First-principles data

PBEsol gives ZrHg3 in Pm-3m a mean density of states in a window of roughly ±0.2 eV centred on EF of 0.844 states/eV per atom, a mean magnitude of the group velocity on the Fermi surface of 3.831 10⁵ m/s, an arithmetic mean of the Voigt and Reuss shear moduli of 31.86 GPa, a polycrystalline Young's modulus (Hill) of 86.61 GPa, an elastic stiffness constant C11 of 124.0 GPa and an elastic stiffness constant C12 of 91.81 GPa.

PBE predicts that Ni3Cu3Sn2 in Pm (uniaxial [100] strain of -1%) has a mean density of states in a window of roughly ±0.2 eV centred on EF of 0.490 states/eV per atom, a strain energy per atom of 0.365 meV/atom and a uniaxial stress σ (positive in tension) of -0.862 GPa.

BLYP gives IrCuAl2 in P4mm a mean density of states in a window of roughly ±0.2 eV centred on EF of 0.472 states/eV per atom and a mean magnitude of the group velocity on the Fermi surface of 4.081 10⁵ m/s.

PBE+D3(BJ) gives In2GaSe2S2 in P3m1 a mean density of states in a window of roughly ±0.2 eV centred on EF of 0.441 states/eV per atom.

LDA gives BaAl4Si3 in P4/mmm (on the lattice of BaMg4Si3) a mean density of states in a window of roughly ±0.2 eV centred on EF of 0.360 states/eV per atom.

PBE gives manganese metal (Mn) in Fm-3m (under 6 GPa pressure) (remark: doubtful) a mean density of states in a window of roughly ±0.2 eV centred on EF of 1.446 states/eV per atom and a mean magnitude of the group velocity on the Fermi surface of 4.074 10⁵ m/s.

LDA gives a 2D sheet of NiOCl a mean density of states in a window of roughly ±0.2 eV centred on EF of 0.741 states/eV per atom.

LDA gives ScNbGa2 in Pmmm a mean density of states in a window of roughly ±0.2 eV centred on EF of 0.596 states/eV per atom and a mean magnitude of the group velocity on the Fermi surface of 4.299 10⁵ m/s.

PBEsol predicts that VAlSe3 in R32 has a mean density of states in a window of roughly ±0.2 eV centred on EF of 0.547 states/eV per atom and a spin polarisation in the vicinity of the Fermi level of 98.12 %.

PBEsol predicts that A15 V3Ga in Pm-3n (no spin) has a mean density of states in a window of roughly ±0.2 eV centred on EF of 1.854 states/eV per atom and a relative energy vs. FM start of 0.00 meV per V atom.

PBE predicts that AgNiSn2 in P-3m1 has a mean density of states in a window of roughly ±0.2 eV centred on EF of 0.447 states/eV per atom and a mean magnitude of the group velocity on the Fermi surface of 7.532 10⁵ m/s.

r2SCAN predicts that NbTaC2 in R-3m has a mean density of states in a window of roughly ±0.2 eV centred on EF of 0.345 states/eV per atom.

r2SCAN gives Pb2BiNbO6 in P4/mmm a mean density of states in a window of roughly ±0.2 eV centred on EF of 0.173 states/eV per atom.

LDA gives Re2SSeTe2 in P3m1 a mean density of states in a window of roughly ±0.2 eV centred on EF of 0.928 states/eV per atom.

PBE predicts that CrWN2 in P-3m1 (-1% uniaxial strain along [0001]) (remark: doubtful) has a mean density of states in a window of roughly ±0.2 eV centred on EF of 0.647 states/eV per atom, a mean magnitude of the group velocity on the Fermi surface of 4.544 10⁵ m/s, a strain energy per atom of 2.061 meV/atom and a uniaxial stress σ (positive in tension) of -6.970 GPa.

PBEsol predicts that RuNiGe4 in R-3m has a mean density of states in a window of roughly ±0.2 eV centred on EF of 0.487 states/eV per atom.

r2SCAN predicts that silicon carbide (SiC) in P6_3/mmc has a mean density of states in a window of roughly ±0.2 eV centred on EF of 0.076 states/eV per atom and an energy per atom referenced to the P3m1 structure of 860.7 meV/atom.

PBE gives NaMoSO in R3m (biaxial ε∥ = +2%, (0001) plane) a mean density of states in a window of roughly ±0.2 eV centred on EF of 0.450 states/eV per atom and a mean magnitude of the group velocity on the Fermi surface of 4.307 10⁵ m/s.

PBE gives PdAg3Au2Sn2 in Pm (+0.5% biaxial strain in the (010) plane) a mean density of states in a window of roughly ±0.2 eV centred on EF of 0.307 states/eV per atom, a strain energy per atom of 0.223 meV/atom and an average in-plane stress (tensile positive) of 0.484 GPa.

PBE gives In2NAs in P3m1 (biaxial ε∥ = -1%, (0001) plane) a mean density of states in a window of roughly ±0.2 eV centred on EF of 0.209 states/eV per atom, a strain energy per atom of 1.871 meV/atom and an average in-plane stress (tensile positive) of -1.230 GPa.

PBEsol predicts that AgNiAsCl in R3m (biaxial ε∥ = -0.75%, (0001) plane) has a mean density of states in a window of roughly ±0.2 eV centred on EF of 0.645 states/eV per atom, a mean magnitude of the group velocity on the Fermi surface of 2.871 10⁵ m/s, a strain energy per atom of 0.643 meV/atom and an average in-plane stress (tensile positive) of -0.708 GPa.

r2SCAN+rVV10 predicts that SnGe6Pb in P3m1 has a mean density of states in a window of roughly ±0.2 eV centred on EF of 0.242 states/eV per atom.

PBE predicts that AuCuSn2 in Pnnm ([010] axis strained by +2%, remaining dimensions unchanged) has a mean density of states in a window of roughly ±0.2 eV centred on EF of 0.345 states/eV per atom, a strain energy per atom of 2.257 meV/atom and a uniaxial stress σ (positive in tension) of 1.798 GPa.

PW91 predicts that delta-Al3Ni2 in P-3m1 (uniaxial [0001] strain of -0.8%) has a mean density of states in a window of roughly ±0.2 eV centred on EF of 0.265 states/eV per atom.